Computed values

Calculations on ordered Hf0.5Ti0.5Br4 (space group P2, no. 3) with DFT (r2SCAN) (remark: doubtful) yield an electron effective mass of 3.68 m₀.
Calculations on CuFeOTe (space group P4/nmm, no. 129) ((001) biaxial strain, ε_∥ = +2.4%, ε_⊥ = 0) with rev-vdW-DF2 yield a total magnetic moment per atom of 0.94 Bohr magnetons per atom.